{"compound": "ordered Ga0.5Al0.5N", "space_group": "Cm, No. 8", "system": "(010) facet, 6.3 Å thick film", "method": "revPBE+D3", "theoretical E_gap [eV]": 2.4}
{"compound": "TaWAl6", "space_group": "P4/mmm", "method": "PBEsol", "a-axis length [angstrom]": 3.821, "unit-cell parameter c [angstrom]": 8.356}
{"compound": "Ni2Fe3", "space_group": "C2/m, No. 12", "system": "(001) facet, 16.5 Å thick film", "method": "WC", "net magnetic moment μ [μ_B/atom]": 1.9}
{"compound": "In2O3", "space_group": "Pbca", "system": "neutral In vacancy (site 1 of 2), 40-atom cell", "method": "r²SCAN+rVV10", "total spin magnetic moment of the cell [μ_B]": 3, "largest single-site spin moment (m_max) [μ_B]": 0.777}
{"compound": "Rb2SbBr6", "space_group": "Fm-3m", "system": "(111) surface, 12.3 Å film", "method": "PBEsol", "average nearest-neighbor distance [angstrom]": 2.888, "separation of the film's two opposite outermost atomic planes [angstrom]": 9.160, "minimum distance between any two atoms [angstrom]": 2.675}
{"compound": "PdNiSi2", "space_group": "P21/m", "system": "(110) surface, 8.6 Å film", "method": "r²SCAN", "vacuum work function [eV]": 4.7}
{"compound": "Al3PAs2", "space_group": "I-4m2, No. 119", "system": "(100) facet, 5.9 Å thick film", "method": "LDA", "VBM depth below vacuum [eV]": 5.6}
{"compound": "AlSb (aluminum antimonide)", "space_group": "F-43m, No. 216", "system": "(110) facet, 8.8 Å thick film", "method": "LDA", "remark": "doubtful: it includes the strain energy of another functional's geometry", "surface energy per unit area [J m⁻²]": 0.7}
{"compound": "ordered YTa0.5Nb0.5O4", "space_group": "C2, No. 5", "system": "Zr_Y defect (site 2 of 2), 1 out of 4", "method": "PBE", "a-axis length [angstrom]": 6.948, "b-axis lattice constant [angstrom]": 10.95, "unit-cell parameter c [angstrom]": 5.083, "average distance from the dopant site to its 8 nearest neighbors [angstrom]": 2.259, "atomic volume change ΔΩ/Ω0 [%]": -2.740}
{"compound": "Cu4AgNi", "space_group": "Cm, No. 8", "method": "MACE-MPA-0 (machine-learned potential)", "G_VRH [GPa]": 44.97, "Hill-averaged Young's modulus [GPa]": 121.0, "Hill-averaged Poisson ratio": 0.345, "polycrystalline longitudinal sound velocity [km s⁻¹]": 4.579, "transverse acoustic velocity vT in polycrystalline form [km s⁻¹]": 2.227, "Debye temperature (elastic) [K]": 318.1}
{"compound": "delta-MoN", "space_group": "P63mc", "system": "O substituting for N (site 2 of 2), 1 in 16", "method": "BLYP", "remark": "doubtful: it includes the strain energy of another functional's geometry", "substitution energy E_sub [eV]": -1.3}
{"compound": "NiPd2PtSiGe3", "space_group": "Pm, No. 6", "method": "PET-OMat-S (machine-learned potential)", "heat of formation [eV atom⁻¹]": -0.4}
{"compound": "ordered CdS0.5Te0.5", "space_group": "R3m, No. 160", "method": "Stillinger-Weber (force field)", "average volume per atom [Å³ per atom]": 29}
{"compound": "gamma-Ge3N4", "space_group": "Fd-3m", "method": "PBEsol", "a-axis length [angstrom]": 8.230, "mass per unit volume [g/cm³]": 6.528, "average nearest-neighbor distance [angstrom]": 1.924, "mean bond length at the Ge site for 4-fold coordination [angstrom]": 1.961, "lab value": "a = 8.213 Å (γ, spinel), density 6.57 g/cm³ (γ, spinel)"}
{"compound": "PtHfSi", "space_group": "Pnma, No. 62", "system": "(001) facet, 11.3 Å thick film", "method": "PET-OMAD-S (machine-learned potential)", "surface energy per unit area [J m⁻²]": 2.4}
{"compound": "ordered ZnSe0.5Te0.5", "space_group": "R3m, No. 160", "system": "Te_Se^{×} defect, 28-atom simulation cell", "method": "HSE06@PBE", "theoretical maximum gap around the Fermi energy [eV]": 1.711, "theoretical electronic gap between occupied and empty levels [eV]": 1.711, "lab value": "undoped ZnSe0.5Te0.5 (alloy, F-43m): band gap 2.12 eV"}
{"compound": "ordered Sc0.8Al0.2N", "space_group": "Immm, No. 71", "system": "(010) facet, 6.7 Å thick film", "method": "PBEsol", "EA [eV]": 3.4}
{"compound": "GaAu", "space_group": "C2, No. 5", "method": "RPBE", "remark": "doubtful: the k-mesh, or the interpolation on it, may be too coarse", "N(E) within ~0.4 eV of EF [states/eV per atom]": 0.263}
{"compound": "hcp yttrium", "space_group": "P6_3/mmc, No. 194", "system": "(11-20) facet, 10.8 Å thick film", "method": "PBEsol", "surface energy per unit area [J m⁻²]": 1.1}
{"compound": "Ti2C (dititanium carbide)", "space_group": "R-3m, No. 166", "system": "(11-20) facet, 6.2 Å thick film", "method": "LDA", "vacuum work function [eV]": 2.8}
{"compound": "PdPt", "space_group": "I4_1/amd, No. 141", "system": "(110) facet, 8.4 Å thick film", "method": "EAM (force field)", "surface energy per unit area [J m⁻²]": 2.2}
{"compound": "FeTiB2", "space_group": "Pmn2_1, No. 31", "system": "Va_B^{×} defect (9-fold site), 32-atom simulation cell", "method": "r²SCAN", "remark": "not the ground state", "N(E) within ~0.4 eV of EF [states/eV per atom]": 0.407, "spin polarization near EF [%]": 2.01, "total spin magnetic moment of the cell [μ_B]": 14.43, "largest single-site spin moment (m_max) [μ_B]": 2.150}
{"compound": "AlGaNAs", "space_group": "P3m1, No. 156", "system": "(11-20) facet, 7.2 Å thick film", "method": "PBE", "average nearest-neighbor distance [angstrom]": 2.014, "separation of the film's two opposite outermost atomic planes [angstrom]": 6.683, "minimum distance between any two atoms [angstrom]": 1.815}
{"compound": "TiSi", "system": "(001) film, about 10 Å thick, with Pt for the outermost Si", "method": "PBEsol", "remark": "doubtful", "vacuum work function [eV]": 4.5}